Computed values

TaV3Pd4 (P-1) | r²SCAN | density of states within about 0.4 eV of the Fermi level 0.840 states/eV per atom | energy relative to the I4mm order -7.995 meV/atom
Pb₂Be₂S₃Se (R3m, no. 160) | PBEsol | density 5.382 g/cm³ | mean distance to the nearest neighbour 2.378 Å | lattice constant a 3.599 Å | lattice constant c 50.14 Å | mean distance from the Be site to its 6 nearest neighbours 2.841 Å
Fe3Co2Pt (P-3m1) | EAM (force field) | bulk modulus 229 GPa
C₆H₈O₄ (P1, no. 1), at 4 GPa | LDA (remark: doubtful) | mean electron mass 2.41 m_e
PdHgIn₄ (R3̄m, no. 166) | PBEsol | density of states within about 0.4 eV of the Fermi level 0.356 states/eV per atom | energy relative to the P4/mmm order 0.803 meV/atom
Ga₃In₃P₂Sb₄ (Cm, no. 8), -3% biaxial strain in the (001) plane | PET-OMat-S (machine-learned potential) | volume 28 Å³/atom
SeO₂Br₂ (P4/mmm, no. 123), on the lattice of TeO2Br2 | r²SCAN | density of states within about 0.2 eV of the Fermi level 0.690 states/eV per atom
NaLiZnO2 (P3m1), -1.2% uniaxial strain along [0001] | PBEsol | theoretical band gap 1.6 eV
W₁₈O₄₉ (P2/m, no. 10), +1.5% biaxial strain in the (001) plane, other dimensions held | PBEsol | density of states within about 0.4 eV of the Fermi level 0.193 states/eV per atom | energy relative to the unstrained cell 10.24 meV/atom | mean in-plane stress, positive in tension 7.986 GPa
BaLuAgS3 (Cmcm), +1% biaxial strain in the (001) plane | HSE06 | theoretical smallest direct gap 2.816 eV
AgIn4I5 (R-3m) | HSE06 | density 5.002 g/cm³ | mean distance to the nearest neighbour 3.390 Å | lattice constant a 4.768 Å | lattice constant c 60.78 Å | mean distance from the Ag site to its 6 nearest neighbours 3.168 Å
Rb₃CrH₆ (Fm3̄m, no. 225) | PBEsol | density 3.138 g/cm³ | mean distance to the nearest neighbour 2.097 Å | lattice constant a 8.731 Å | mean distance from the Cr site to its 6 nearest neighbours 1.728 Å